First-principles data

Calculations on Zn3Sb2 (P2/m) with the learned potential PET-MAD, at its own relaxed structure and not DFT's yield a mean atomic volume of the MLFF-optimized structure of 24.88 Å3/atom, a MLIP formation energy (MLIP-relaxed structures) of -0.035 eV per atom and a formation energy with respect to competing phases, with relaxations and energies from the same ML interatomic potential of 33 meV/atom. In experiments on Zn3Sb2 (phase not stated), the formation enthalpy is -30.5 kJ/mol (298 K). Calculations on Ni2 Si2 Ti1 (I4/mmm, No. 139) with the learned potential PET-OMATPES, at its own relaxed structure and not DFT's yield a mean atomic volume of the MLFF-optimized structure of 12.71 Å3/atom, a MLIP formation energy (MLIP-relaxed structures) of -0.650 eV per atom and a formation energy with respect to competing phases, with relaxations and energies from the same ML interatomic potential of 52 meV/atom.